Calculated properties

Task: estimate the MS-PBEl result for a neutral H interstitial in Y3Pd2 (R-3) (30-atom cell).
Answer: density of states within about 0.4 eV of the Fermi level 0.920 states/eV per atom

Task: estimate the PET-MAD-S 1.6 (machine-learned potential) result for GaZr2C (R-3m).
Answer: elastic constant C44 68.14 GPa and Poisson's ratio (Hill average) 0.234

Q: What does LDA give for the Ni2PtTi2 (100) surface (P4/mbm) (6.7 Å slab) (remark: doubtful: it includes the strain energy of another functional's geometry)?
A: The surface energy is 2.9 J/m².

Q: What does vdW-DF2 give for Al3Cu7Ca2 (P2/m)?
A: The density of states within about 0.4 eV of the Fermi level is 0.437 states/eV per atom.

Q: What does HSE06 give for Rh on the Si site (Rh(Si)) in beta-YPS (sublattice concentration 1/6)?
A: The lattice constant a is 6.788 Å, the lattice constant b is 9.021 Å, the lattice constant c is 4.879 Å, the mean distance from the doped site to its 4 nearest neighbours is 1.884 Å and the change in volume per atom is 2.376 %.

Task: estimate the HSE06 result for a neutral In vacancy defect (Vac(In)) in In2BaSb (P4mm) (32-site supercell).
Answer: density of states within about 0.4 eV of the Fermi level 0.224 states/eV per atom

Task: estimate the PBEsol result for Re on the Sc site (Re(Sc)) in rock-salt scandium(III) nitride (12.5% Re-doped).
Answer: density of states within about 0.4 eV of the Fermi level 0.256 states/eV per atom

Q: What does r2SCAN-L give for a neutral C interstitial in TiNb2WAl12 (Cmm2) (48-atom cell)?
A: The density of states within about 0.4 eV of the Fermi level is 0.225 states/eV per atom.